the pre-reaction complex of the gas-phase protolysis Ga(CH3)3 + CH3C(O)OH → Ga(CH3C(O)O)(CH3)2 + CH4 (multiplicity = 1) was studied in ωB97X-D3(BJ), where its d(Ga–C) for the bond broken by the reaction equals 2.02 angstrom, its Ga-C Mayer bond order (bond broken by the reaction) equals 0.91, its d(H–O) for the bond broken by the reaction equals 0.98 angstrom, its H-O Mayer bond order (bond broken by the reaction) equals 0.90, its r_Ga–O (bond formed during the reaction) equals 2.17 angstrom and its Mayer bond order of the Ga–O bond formed in the reaction equals 0.30. Within ωB97X-D3(BJ), the metathesis reaction Ga(CH3)3 + SiCl(CH3)3 → Ga(CH3)2Cl + Si(CH3)4 in the gas phase is found to have a length of the reacting Ga–C bond in the first reactant of 1.97 angstrom, a MBO of the reacting Ga–C bond in reactant 1 of 1.03, a Hirshfeld atomic charge on gallium in reactant 1 of 0.52 e, a separation between the Si and Cl atoms of the second reactant's reacting bond of 2.08 angstrom, a Mayer bond order of the reacting Si-Cl bond in the second reactant of 1.09 and a Hirshfeld charge on Si in the second reactant of 0.39 e.